* lutetium yttrium aluminum oxide LuYAl₂O₆ (space group #31), interstitial Cu atom (Cuᵢ): the study of a defect (r2SCAN, against HSE06's band edges) defect formation energy (DFE) with EF at the center of the band gap, under defect-favoring growth conditions 6.34 eV, Cu_i formation energy (EF at midgap, elemental Cu reference) 6.34 eV
* barium calcium telluride BaCa₄Te₅ (space group #166), Te-site vacancy (V_Te): the study of a defect (r2SCAN+rVV10, against HSE06's band edges) defect formation energy (DFE) with EF at the center of the band gap, under defect-favoring growth conditions -0.11 eV
* B₂AsP (space group #122), interstitial H atom (Hᵢ): the study of a defect (r2SCAN+rVV10, against HSE06's band edges) defect formation energy (DFE) with EF at the center of the band gap, under defect-favoring growth conditions 3.24 eV
* MgBeAl2Si2N6 (space group P21), interstitial Na: the study of a defect (r2SCAN, against HSE06's band edges, with one trapped carrier's self-interaction removed) defect formation energy (DFE) with EF at the center of the band gap, under defect-favoring growth conditions 2.43 eV, Na_i formation energy (EF at midgap, elemental Na reference) 2.43 eV
* silver mercury tin selenide Ag₄Hg₃Sn₂Se₉ (space group #1), Ag-site Pd (Pd_Ag): the study of a defect (r2SCAN+rVV10, against HSE06's band edges) defect formation energy (DFE) with EF at the center of the band gap, under defect-favoring growth conditions 1.19 eV
* indium gallium aluminum phosphide In₂GaAlP₄ (space group #7), P-site Si (Si_P): the study of a defect (r2SCAN+rVV10, against HSE06's band edges) defect formation energy (DFE) with EF at the center of the band gap, under defect-favoring growth conditions 0.93 eV
* Lu₂SeS₂ (space group #15), Lu-site vacancy (V_Lu): the study of a defect (r2SCAN+rVV10, against HSE06's band edges, with one trapped carrier's self-interaction removed) defect formation energy (DFE) with EF at the center of the band gap, under defect-favoring growth conditions 1.42 eV
* Cu2ZnSiSe4 (space group Pmn21), interstitial H: the study of a defect (r2SCAN, against HSE06's band edges) defect formation energy (DFE) with EF at the center of the band gap, under defect-favoring growth conditions 1.77 eV
* zinc indium telluride ZnIn₂Te₄ (space group #82), interstitial H atom (Hᵢ): the study of a defect (r2SCAN, against HSE06's band edges) defect formation energy (DFE) with EF at the center of the band gap, under defect-favoring growth conditions 1.63 eV
* potassium platinum telluride K₂PtTe₂ (space group #71), Te-site Sb (Sb_Te): the study of a defect (r2SCAN, against HSE06's band edges, with one trapped carrier's self-interaction removed) defect formation energy (DFE) with EF at the center of the band gap, under defect-favoring growth conditions 0.98 eV
* BPH (space group #156), P-site Si (Si_P): the study of a defect (r2SCAN+rVV10, against HSE06's band edges) defect formation energy (DFE) with EF at the center of the band gap, under defect-favoring growth conditions 0.31 eV
* thallium calcium selenide Tl₂CaSe₂ (space group #166), interstitial H atom (Hᵢ): the study of a defect (r2SCAN+rVV10, against HSE06's band edges) defect formation energy (DFE) with EF at the center of the band gap, under defect-favoring growth conditions 1.49 eV
* Mg₂TaBO₆ (space group #62), interstitial F atom (Fᵢ): the study of a defect (r2SCAN, against HSE06's band edges) defect formation energy (DFE) with EF at the center of the band gap, under defect-favoring growth conditions 3.34 eV, F_i formation energy (EF at midgap, elemental F reference) 0.03 eV
* Cd3SiO4F2 (space group Pnma), Br on O's site: the study of a defect (r2SCAN, against HSE06's band edges) defect formation energy (DFE) with EF at the center of the band gap, under defect-favoring growth conditions 1.40 eV
* Mg₃AsI₃ (space group #164), interstitial H atom (Hᵢ): the study of a defect (r2SCAN+rVV10, against HSE06's band edges) defect formation energy (DFE) with EF at the center of the band gap, under defect-favoring growth conditions 1.73 eV
* TaAg₃Po₄ (space group #215), interstitial H atom (Hᵢ): the study of a defect (r2SCAN+rVV10, against HSE06's band edges) defect formation energy (DFE) with EF at the center of the band gap, under defect-favoring growth conditions 1.26 eV